Calculated properties

Within r2SCAN, BaZnBe2F8 [C2/m] is found to have an electron mass (at 20° from [101]) of 0.58 m_e, an electron mass (along b) of 0.59 m_e and an electron mass (at 20° from c) of 0.65 m_e.
ordered CaGa₀.₅Al₃.₅ [P4mm, #99] was studied in r2SCAN, where its interband ε2 (3 eV) equals 27 and its interband ε2 (5 eV) equals 4.2.
Within r2SCAN+rVV10, W2TeSe3 [P3m1] is found to have a mean Bader basin volume (W) of 14.9 Å³, a mean Bader basin volume (Te) of 27.8 Å³ and a mean Bader basin volume (Se) of 24.5 Å³.
InNi₂SbZr₂ [I4̄2d, #122] was studied in r2SCAN, where its energy above hull equals 0.0 meV/atom, its cohesive energy equals 4.99 eV/atom, its density equals 7.80 g/cm³ and its formation energy with spin-orbit coupling equals -0.721 eV/atom.
Rb2MgZnP2 [Ibam] was studied in r2SCAN+rVV10 shifted to the HSE06 gap, where its refractive index at 589 nm (along a) equals 2.90, its refractive index at 589 nm (along b) equals 2.71 and its refractive index at 589 nm (along c) equals 2.93.
Ag4NiF6 [P4/mnc] was studied in HSE06, where its calculated band gap equals 2.57 eV.
C₈H₁₁N₃O₆S [P1̄, #2] was studied in r2SCAN+rVV10, where its nearest neighbours (H–O) equals 1.00 Å, its nearest neighbours (H–N) equals 1.01 Å, its nearest neighbours (C–H) equals 1.08 Å, its nearest neighbours (C–O) equals 1.23 Å, its nearest neighbours (C–N) equals 1.33 Å and its nearest neighbours (C–C) equals 1.38 Å.
Within r2SCAN+rVV10, SrCd₂Br₆·8H₂O [P2₁2₁2, #18] is found to have a distance to the next valence band of 0.00 eV.
Within GW (G0W0 from r2SCAN), Fe(BF4)2 [C2/m] is found to have a calculated least direct gap of 6.89 eV, a calculated band gap with spin-orbit coupling of 6.89 eV, a quasiparticle weight at valence top of 0.79 and a quasiparticle weight at conduction bottom of 0.78.
Within r2SCAN+rVV10 shifted to the HSE06 gap, CdCl₆MgPb [P3̄1c, #163] is found to have an onset of direct absorption at 1 per μm of 4.91 eV, a calculated onset above band gap of 0.09 eV, an onset of direct absorption at 10 per μm of 5.02 eV, a direct absorption at 589 nm of 0.00 per μm and an efficiency of an ideal solar cell 0.5 μm thick by direct absorption of 0.0 %.
Within r2SCAN, CaO₈P₂Ti [C2/m, #12] is found to have an electron mass (along b) of 1.2 m_e, an electron mass (at 5° from c) of 18 m_e and an electron mass (at 5° from the normal to the bc plane) of 33 m_e.
Within r2SCAN+rVV10 shifted to the HSE06 gap, C₁₃H₁₁N₃O [P1̄, #2] is found to have a refractive index at 589 nm (at 20° from b) of 1.69, a refractive index at 589 nm (at 40° from a) of 1.88 and a refractive index at 589 nm (at 20° from c) of 2.05.
Cl₂S₂Ti [C2/m, #12] was studied in r2SCAN+rVV10 shifted to the HSE06 gap, where its refractive index at long wavelengths equals 2.43, its electronic permittivity equals 5.89, its refractive index at 589 nm equals 2.66, its birefringence at long wavelengths equals 0.157, its birefringence at 589 nm equals 0.285 and its onset of direct absorption at 1 per μm equals 2.04 eV.
Ir₃Mg₂PdSi₄ [P4̄m2, #115] was studied in r2SCAN, where its states at the Fermi level equals 0.34 per eV per atom.
Within r2SCAN, In₂RhY₆ [P6̄2m, #189] is found to have a magnetic moment of 0.28 μB per atom.
GeMg₃P₄Rb₂ [C222, #21] was studied in r2SCAN+rVV10, where its mean Bader basin volume (Rb) equals 29.0 Å³, its mean Bader basin volume (Mg) equals 6.4 Å³, its mean Bader basin volume (Ge) equals 17.2 Å³ and its mean Bader basin volume (P) equals 39.3 Å³.